First-principles data

OH-terminated α-cristobalite SiO2(101) (single silanols, 4.9 nm⁻²), ordered monolayer of the aminosilane C8H21NSi (O-H* + R-SiMe2(NMe2) → O-SiMe2R* + HNMe2, R = butyl), 2.45 × 10¹⁴ molecules/cm², 2 per cell by rev-vdW-DF2 (remark: this kind of calculation missed its lab check; such tilts were far too large) -> mean chain tilt from the substrate normal 41 °
bare monoclinic HfO2(001), ordered monolayer of the amine C10H6F17N (R-NH2 → RNH2*, R = 1H,1H,2H,2H-perfluorodecyl), 2.53 molecules per nm², 2 per cell by rev-vdW-DF2 (remark: this kind of calculation missed its lab check; such tilts were far too large; includes a rearrangement of the surface) -> mean chain tilt from the substrate normal 48.5 °
uncoated AlN(10-10) substrate, ordered monolayer of the thiol C12H26S (R-SH → RS* + H*, R = dodecyl, H* on a surface anion), 4.32 × 10¹⁴ molecules/cm², 2 per cell by rev-vdW-DF2 (remark: this kind of calculation missed its lab check; such tilts were far too large) -> mean chain tilt from the substrate normal 42.5 °
Cu(111) (clean surface), ordered monolayer of the alkyne C10H18 (R-C≡CH → RCC* + ½ H2, R = octyl), 5.21 × 10¹⁴ molecules/cm², 2 per cell by rev-vdW-DF2 (remark: this kind of calculation missed its lab check; such tilts were far too large) -> mean chain tilt from the substrate normal 30 °